Calculated properties

At the TPSS level, Zr3VCo2 (space group Fmm2, orthorhombic) (remark: doubtful: it includes the strain energy of another functional's geometry) shows an E_mix (ref. V2Co and Zr2Co, both I4/mcm) of 87.73 meV per atom.